{"compound": "marcasite-type RuP2", "space_group": "Pnnm", "method": "vdW-DF-cx", "heat of formation [eV per atom]": -0.66}
{"compound": "C40 VSi2", "space_group": "P6_422", "method": "PBE", "lattice constant a [angstrom]": 4.565, "unit-cell parameter c [angstrom]": 6.369, "expt.": "a = 4.562, c = 6.359 Å (hexagonal, CrSi2 type)"}
{"compound": "chalcopyrite CdSnAs2", "method": "LAK", "cell volume per atom [Å³ per atom]": 30.1}
{"compound": "Heusler Fe2VSn", "method": "r²SCAN+D4", "Fe spin moment [Bohr magnetons]": 2.17, "V spin moment [Bohr magnetons]": 0.00}